{"formula": "an As vacancy with added F near the interface of Al2O3 on As-terminated GaAs(001)", "case": "0.7 Å into the GaAs from interface 1, the upper As-terminated (001) face of GaAs against Al2O3", "xc": "DFT (r2SCAN)", "remark": "one site in one model; shallow levels aren't counted; its depth differs with its charge", "stable charge across the gap of GaAs [e]": 0.00}